DFT results

* α-cristobalite SiO2(101) slab with 4.9 single Si–OH groups per square nanometer of surface, reaction O-H* + AlMe2(OiPr) → O-AlMe2* + iPrOH (first ligand exchange), 1.63 nm² cell: transition-state theory on HSE06-D3(BJ)//r2SCAN+rVV10 with a ωB97M-V cluster correction (remark: r2SCAN+rVV10 missed its lab check on barriers; the products lie above the transition state) log_10 k(100 °C) for barrier crossing by the adsorbed reactant (k in s⁻¹) 9.5, log_10 k(200 °C) for barrier crossing by the adsorbed reactant (k in s⁻¹) 10.1, log_10 k(300 °C) for barrier crossing by the adsorbed reactant (k in s⁻¹) 10.5, log_10 k(400 °C) for barrier crossing by the adsorbed reactant (k in s⁻¹) 10.8
* clean stepped Si(001)-2×1 with rebonded SB steps, reaction Si2H6(g) → Si2H5* + H* (dissociative adsorption) at two neighbouring rebonded atoms at a step's foot (bare Si and bare Si), 4.73 nm² cell: transition-state theory on r2SCAN+rVV10 (remark: this method missed its lab check on barriers; other bonds change too; the steps were kept buckled, though a level form with spins is lower in some methods) base-10 logarithm of the rate constant (s⁻¹) at 400 °C, with the adsorbed state as the initial state 11.0, base-10 logarithm of the rate constant (s⁻¹) at 600 °C, with the adsorbed state as the initial state 11.2, base-10 logarithm of the rate constant (s⁻¹) at 800 °C, with the adsorbed state as the initial state 11.4, base-10 logarithm of the rate constant (s⁻¹) at 1000 °C, with the adsorbed state as the initial state 11.5
* otherwise clean Si(001)-2×1, with one Ge atom in the nearest like top site that isn't bonded to the site, reaction GeH3* → GeH2* + H* (decomposition of an adsorbed fragment; the group's H moves to a surface Si atom that is three or more bonds from its site, and its Ge atom bonds to a surface Ge atom that is two bonds from its site) at the two atoms of one dimer (Si-GeH3 and Si-H), 2.36 nm² cell: transition-state theory on HSE06-D3(BJ)//r2SCAN+rVV10 (remark: r2SCAN+rVV10 missed its lab check on barriers; a bare dimer is flat rather than buckled in some state; a lower path may exist; a spin crossing wasn't calculated; a structure isn't fully relaxed) log10(k/s⁻¹) at 400 °C 7.3, log10(k/s⁻¹) at 600 °C 8.5, log10(k/s⁻¹) at 800 °C 9.3, log10(k/s⁻¹) at 1000 °C 9.8